Calculated properties

At the transition-state theory on rev-vdW-DF2//r2SCAN+rVV10 (no better than guessing on published processes) level, the initial uptake of bis(ethylcyclopentadienyl)ruthenium after the inhibitor 3-hexyne (100 Pa; a full layer wherever it stays) on uncovered Co(0001) compared with a SiOCH surrogate, methylated amorphous SiO2 carrying 2.8 Si-bound CH3 and 1.4 OH per nm² (10 Pa precursor partial pressure) (remark: this method missed its lab check on sticking probabilities; first steps on ideal surfaces, not a film's selectivity; one patch of a glass that a learned potential made; the limits are for a further step that takes 1 s or no time; the slab may have a lower form; this approach missed its lab check on selectivity; uptake on Co(0001) is rough; uptake on SiOCH may be too high) shows a lower bound on log10(r_uptake on Co(0001) / r_uptake on SiOCH) at 150 °C of -3.0 and an upper bound on log10 of the uptake-rate ratio, Co(0001) to SiOCH, at 150 °C of -0.1. At the PBEsol on r2SCAN+rVV10 geometries level, a self-supporting (110)-cut sheet of orthorhombic HfO2 (polar space group Pmn2_1, No. 31) made up of 8 layers of cations (hkl relative to a 3.4 Å × 5.1 Å × 3.8 Å cell, unpassivated) (remark: not checked against measurements) shows a surface energy γ (mean of both faces) of 1.33 J/m², an energy with respect to the bulk monoclinic (P21/c) phase of 358.0 meV per cation, a bulk energy difference ΔE, parent phase minus monoclinic (P21/c) phase of 115.1 meV per cation and a vacuum-level difference ΔE_vac between the two sides (absolute value) of 0.01 eV. According to rev-vdW-DF2, an adlayer of NO on Sc/Si-terminated ScSi(010) (axes c < a < b) (1.16 nm² cell) (remark: not checked against measurements; at best metastable in rev-vdW-DF2) has a mean adsorption energy (per adsorbate, negative for favorable adsorption) at a surface density of 0.9 nm⁻² of -3.46 eV. According to HSE06 on r2SCAN+rVV10 geometries, antipolar o-Hf0.5Zr0.5O2 (Pbca) (on a (111) polar-phase template at -3% epitaxial strain, in its own energetically favored orientation, one Hf16Zr16O64 quasirandom configuration) (remark: not checked against measurements) has an energy relative to the polar orthorhombic Pca2_1 film of -20.9 meV per formula unit. According to r2SCAN+rVV10//rev-vdW-DF2, the reaction 3 Ir(acac)(CO)2(g) + 5 SiH4(g) → Ir3Si5(s) + 3 CH3C(O)CHCCH2(g) + 3/2 CO2(g) + 9/2 CO(g) + 10 H2(g) + 3/2 H2O(g) (acac: acetylacetonate) (remark: this method missed its lab check, putting depositions too far uphill) has an electronic energy of reaction of 2.48 eV, a free energy of reaction, ΔG_r, at 200 °C and a partial pressure of 1 bar for each gas of -6.34 eV, a free energy of reaction, ΔG_r, at 300 °C and a partial pressure of 1 bar for each gas of -7.98 eV and a free energy of reaction, ΔG_r, at 400 °C and a partial pressure of 1 bar for each gas of -9.64 eV. At the LAK on r2SCAN geometries level, an O atom (bonded to 2 In and 2 Ga at 1.90 to 2.45 Å) in amorphous indium-gallium oxide (1:1 In:Ga) (quenched structure 2, no defects) (remark: such values missed their lab check; a learned potential made the glass) shows a C_Q(¹⁷O) of -2.99 MHz. According to r2SCAN+rVV10, the reaction Be (adatom) + Ga (top layer) → Be (top layer) + Ga (adatom) (an adatom's exchange into the top layer) on clean (10-10)-oriented GaN surface (A = 1.32 nm² per surface cell) has a q_Bader of the reacting Be atom at the TS of 1.61 e and a q_Bader of the reacting Ga atom at the TS of 0.42 e. At the LAK + Boltzmann transport with a constant mean free path level, LaRuSi2 (P2_1/m, no. 11) (structure optimized with r2SCAN, axes chosen so that c > a > b) (remark: the same calculation in r2SCAN missed its lab check; a component's sign depends on the scattering that is assumed) shows a 295 K ordinary Hall coeff. (low field, avg. over directions, − for electrons, + for holes) of 1.58 ×10⁻¹⁰ m³/C. According to r2SCAN+rVV10, I41/amd TiO2 (anatase) as a freestanding (112) slab 6 cation layers thick (bare slab subjected to a biaxial strain of +2%) (remark: not checked against measurements; these methods wrongly put other TiO2 phases below rutile) has an energy relative to the bulk rutile (P42/mnm) phase without strain of 365.5 meV per cation and an energy of the equally strained crystal that it was cut from relative to the bulk rutile (P42/mnm) phase without strain of 16.1 meV per cation. At the r2SCAN level, aluminum diffusion via vacancies in Nb4N3 (I4/mmm, no. 139) (substituting for Nb, as a complex with a vacant Nb site) shows a Bader charge on Al at the saddle point of 2.29 e, an Al magnetic moment at the saddle point of 0.0 μB, a defect relaxation volume in the saddle-point configuration of -5.9 Å^3 and a nearest aluminum-nitrogen distance at the transition state of 2.01 angstrom. According to r2SCAN+rVV10, a C atom (bonded to F and 2 C, and to Ru of the surface; C-F 1.38 Å, C-C 1.47 to 1.50 Å, C-surface Ru 2.15 Å) of intact adsorbed hexafluorobutadiene on pristine Ru(0001) (coverage = 0.99/nm2) has a height relative to the topmost heavy atom of the surface before adsorption of 2.0 angstrom. According to LAK on r2SCAN geometries, an O atom (bonded to 2 In, 1 Ga and 1 Zn at 1.85 to 2.39 Å) in InGaZnO4 in a low-density amorphous state at 5.53 g/cm³ (quenched structure 4, no defects) (remark: such values missed their lab check; a learned potential made the glass) has a C_Q(¹⁷O) of -3.13 MHz. At the transition-state theory on ωB97M-V//r2SCAN+rVV10 level, trichloro(cyclopentadienyl)hafnium adsorbed on a full inhibitor layer of acetylacetone (enol) (bound by Hacac + NH2* → C5H7O2* + NH3; 3.4 per nm²), less one molecule per cell, on a-Si3N4 surface bearing 4.3 NH2 groups and 4.3 NH groups per nm² (supercell area 1.16 nm², p_gas = 10 Pa) (remark: not checked against measurements; one patch of a glass that a learned potential made; the slab has a lower form; with estimated vibrations) shows a log10(θ) at adsorption-desorption equilibrium for the intact molecule, 250 °C, reactions ignored of -6.6. At the transition-state theory on rev-vdW-DF2//r2SCAN+rVV10 level, the reaction Mo(C6H6)2 → C12H11Mo* + H* (by C-H scission, on the surface's metal atoms) at a full inhibitor layer of butanethiol (bound by BuSH → C4H9S* + ½ H2; 5.6 per nm²) on clean (100) surface of TiN (supercell area 1.78 nm², p_gas = 10 Pa) (remark: not checked against measurements; a structure isn't fully relaxed; from a constrained structure, not a true saddle; its electronic state is in doubt; the final products' energy is unknown; the inhibitors move aside, over an unknown barrier; the reference layer relaxed to a lower form; with estimated vibrations) shows a base-10 logarithm of the per-site net rate in s⁻¹ at 150 °C, assuming no competing reactions of -80.9, a base-10 logarithm of the per-site net rate in s⁻¹ at 250 °C, assuming no competing reactions of -65.4 and a base-10 logarithm of the per-site net rate in s⁻¹ at 350 °C, assuming no competing reactions of -54.9. According to r2SCAN+rVV10//rev-vdW-DF2, CCCHCO surface species on a CoSi2(111) slab with silicon termination (remark: the same calculation in rev-vdW-DF2 missed its lab check) has a formation energy taking CH4(g), H2O(g) and H2(g) as reference states of 7.19 eV. At the TASK on r2SCAN geometries level, the I1 stacking fault on (0001) in zinc(II) sulfide (P6_3mc, no. 186) (image separation of 47 Å) (remark: not checked against measurements; a shift away from the gap comes only from the repetition) shows a theoretical band gap reduction of 0.009 eV, a valence band maximum relative to that of the perfect crystal of -0.001 eV and an E_CBM − E_CBM(perfect crystal) of -0.010 eV. At the r2SCAN+rVV10 level, HCl on clean Ni(111) (undissociated, 1.20 molecules/nm²) (remark: this method missed its lab check; at best metastable, as a reacted form is lower in r2SCAN+rVV10) shows a binding energy to the surface (negative if bound) of -0.32 eV. At the r2SCAN+rVV10 level, a tungsten dopant on an aluminum site (WAl) in zinc-blende aluminium antimonide shows a Q_Bader(W), q = +1 of 0.60 e and a Q_Bader(W), q = 0 of 0.51 e. At the PBEsol level, Zr3Pd4 (R-3) (r2SCAN structure) shows a Sharvin conductance per unit area through the (0001) plane of 0.435 ×10¹⁵ S/m², a Sharvin conductance per unit area through the (10-10) plane of 0.301 ×10¹⁵ S/m², a Sharvin conductance per unit area through the (11-20) plane of 0.299 ×10¹⁵ S/m² and a Sharvin conductance per unit area through the (10-11) plane of 0.414 ×10¹⁵ S/m². According to r2SCAN ΔSCF on r2SCAN+rVV10 geometries, a surface Mg atom (bonded to 5 O, and to N of the adsorbate; level with the adsorbate-free surface's top heavy atom) beside intact adsorbed trisilylamine on bare MgO (100) substrate (coverage = 0.71/nm2) (remark: its lab check passed, but had no case like this; its calibration, in a metal, may not carry over; at best metastable, as a reacted form is lower) has a BE(Mg 2p3/2) relative to E_vac of the surface prior to adsorption (single-line experimental calibration) of 53.76 eV. At the HSE06 on r2SCAN geometries level, a Zn atom (bonded to 4 O; 2.10 Å from the defect) at an O vacancy (charge 0; the missing O was bonded to 2 Ga and 1 Zn; nearest metals Ga at 1.4 Å, Ga at 1.4 Å, Zn at 2.1 Å, In at 3.1 Å and Zn at 3.2 Å) in amorphous In-Ga-Zn oxide (In:Ga:Zn = 1:1:2) (remark: such values missed their lab check; a learned potential made the glass) shows a ⁶⁷Zn quadrupolar coupling constant C_Q of 15.2 MHz. According to r2SCAN+rVV10 on r2SCAN geometries, Sc interstitial in a-Si3N4 (average of the lowest-energy sites of the cells) (remark: not checked against measurements; a learned potential made the glass; the guest binds to a flaw of the glass in some cells; charge or spin leaves the guest in some cells) has a trap level E_t − E_v (+/0) of 2.24 eV. According to a collision-limit estimate on r2SCAN-D4//PBE0-D3(BJ), the gas-phase reaction Ir(EtCp)(chd) → Ir(chd) + EtCp (chd: 1,3-cyclohexadiene) (remark: not checked against measurements) has an upper-bound log10 k(p→∞) at 200 °C, with k in s⁻¹ of -32.9, an upper-bound log10 k(p→∞) at 300 °C, with k in s⁻¹ of -23.4 and an upper-bound log10 k(p→∞) at 400 °C, with k in s⁻¹ of -16.7. According to RPBE, the Ni vacancy on the Al/Ni-terminated (110) surface of CsCl-type NiAl (non-reconstructed surface) (remark: not checked against measurements) has an E_f^eff at 300 °C (relative to stoichiometric bulk) of 0.71 eV. According to r2SCAN-D4//ωB97X-D3(BJ), the gas-phase ion-pair formation e⁻ + CuCp(PH3) → CuCp⁻ + PH3⁺ + e⁻ (remark: not checked against measurements; a structure keeps a stray imaginary mode) has a thermochemical threshold E_th(0 K) of 10.79 eV. At the PBEsol level, La-substituted wurtzite GaN (4.17% cation-site substitution) (stress-free, one Ga46La2N48 SQS, homogeneous ferroelectric reversal along the path through the layered-hexagonal nonpolar reference) (remark: not checked against measurements) shows a ferroelectric switching barrier of 442.1 meV per formula unit, a ΔE(reversed − initial), same dopant site occupancy of 0.0 meV per formula unit and a P_sp (half the switching charge along c) of 130.5 μC/cm2. According to HSE06 on r2SCAN geometries, an In atom (bonded to 4 O; 3.99 Å from the defect) at an O vacancy holding one H (charge -1; as H on metal; the missing O was bonded to 2 In and 1 Ga; nearest metals In at 1.9 Å, In at 2.1 Å, Ga at 2.9 Å, In at 3.1 Å and Ga at 3.2 Å) in amorphous mixed oxide of indium, gallium and zinc in the atomic proportions 4:2:3 (remark: such values missed their lab check, which had only other elements; a learned potential made the glass; it may ionize in a larger cell; metals trap two of the electrons, and in HSE06 such forms are almost never as stable as charge +1; includes a lasting rearrangement of the glass) has a QCC C_Q for In-115 of 385 MHz. According to r2SCAN + T-matrix and Boltzmann transport, H on N's site in wurtzite AlN (P63mc) (charge -1, 1 unpaired electron, H relaxed off the site, like an interstitial beside a vacancy, no free-carrier scattering, averaged over directions) (remark: this method missed its lab check on dopants that give free carriers; the defect's scattering is probably a little low; leaves out scattering by the defect's spin or reorientation; the change in the bonds probably reaches beyond the atoms calculated) has a phononic thermal conductivity at 300 K with 1 × 10¹⁷ defects per cubic centimeter of 342 W/mK, a κ_L at 300 K with 1 × 10¹⁸ defects/cm³ of 326 W/mK, a phononic thermal conductivity at 300 K with 1 × 10¹⁹ defects per cubic centimetre of 246 W/mK and a lattice contribution to the thermal conductivity at 300 K with 1 × 10²⁰ defects per cm³ of 105 W/mK. According to transition-state theory on optB88-vdW//r2SCAN+rVV10, the reaction SiMe2(nBu)(NMe2) → C8H20NSi* + H* (by C-H scission; SiMe2(nBu)(NMe2) = butyl(dimethylamino)dimethylsilane) on bare W(110) surface (supercell area 1.13 nm², p_gas = 10 Pa) (remark: r2SCAN+rVV10 missed its lab check on sticking probabilities; crowded by its periodic images) has a base-10 logarithm of the per-site net rate in s⁻¹ at 150 °C, assuming no competing reactions of 4.3, a base-10 logarithm of the per-site net rate in s⁻¹ at 250 °C, assuming no competing reactions of 4.3, a base-10 logarithm of the per-site net rate in s⁻¹ at 350 °C, assuming no competing reactions of 4.2 and a base-10 logarithm of the per-site net rate in s⁻¹ at 450 °C, assuming no competing reactions of 4.0. According to r2SCAN ΔSCF on HSE06 geometries, a Si atom (bonded to 4 O at 1.61 to 1.65 Å; 2.0 Å into the amorphous SiO2 from the Si/SiO2 interface at the channel's upper face) in a stack of HfO2/nitrided SiO2/Si(001) (remark: atoms' shifts narrowly missed their lab check; one small model of the interface; the frozen core made Si's shifts 12% too large in test molecules; includes this model's interface dipole) has a ΔE_B(Si 2p) referenced to the average line position inside the silicon of 4.11 eV. At the HSE06 level, a lithium dopant on an aluminum site (LiAl) in α-aluminium oxide (lowest-energy configuration for each charge state) (remark: not checked against measurements) shows a formation enthalpy change ΔH_f of the defect (q = -2, E_F = E_VBM) at -1.5% hydrostatic volumetric strain of 103 meV, a formation enthalpy change ΔH_f of the defect (q = -2, E_F = E_VBM) at +1.5% hydrostatic volumetric strain of -111 meV, a change in defect formation energy at -2% biaxial strain in the (001) plane for charge state -2, with the Fermi level at the VBM of 72 meV, a change in defect formation energy at +2% biaxial strain in the (001) plane for charge state -2, with the Fermi level at the VBM of -567 meV, a change in defect formation energy at -1% strain under uniaxial stress along [100] for charge state -2, most favorable orientation, Fermi level at the VBM of 13 meV and a change in defect formation energy at +1% strain under uniaxial stress along [100] for charge state -2, most favorable orientation, Fermi level at the VBM of -100 meV. At the HISS level, near-interface oxygen vacancy in a-Al2O3/a-In3GaZn2O8 (2.2 Å from interface 1 on the amorphous Al2O3 side) (remark: one site in one model; shallow levels aren't counted; a nearby site is lower; a lower state of another sort isn't counted; a lower structure may be missing) shows a charge state stable throughout the band gap of amorphous In3GaZn2O8 of 2 e.